Calculated properties

formula & system & method & remark & result \\
\hline
gas-phase silylation TaH3Cp2 + Si2H6 → TaH2(SiH3)Cp2 + SiH4 & - & ωB97M-V//ωB97X-D3(BJ) & not checked against measurements & enthalpy change of the reaction at 298 K -44.0 kJ mol⁻¹; ΔG_r at 1 bar and 100 °C -37.6 kJ mol⁻¹; ΔG_r at 1 bar and 200 °C -35.1 kJ mol⁻¹; ΔG_r at 1 bar and 300 °C -32.6 kJ mol⁻¹; ΔG_r at 1 bar and 400 °C -29.8 kJ mol⁻¹ \\
the gas-phase insertion GaF3 + GeH2 → Ga(GeH2F)F2 & - & PBE0-D3(BJ)//ωB97X-D3(BJ) & - & enthalpy change of the reaction at 298 K -201.8 kJ mol⁻¹ \\
gas-phase ligand exchange Pt(CH₃)₂(cod) + Zn(C₂H₅)₂ ⟶ Pt(C₂H₅)(CH₃)(cod) + Zn(C₂H₅)(CH₃) & cod: 1,5-cyclooctadiene & PW6B95-D3(BJ)//ωB97X-D3(BJ) & not checked against measurements & enthalpy change of the reaction at 298 K -11.5 kJ mol⁻¹ \\
gas-phase insertion reaction of SiF₂ with RhH(CO)₄ giving Rh(SiHF₂)(CO)₄ & - & r2SCAN-D4//ωB97X-D3(BJ) & the same calculation in ωB97M-V missed its lab check on transition metals' reaction enthalpies & enthalpy change of the reaction at 298 K -202.2 kJ mol⁻¹ \\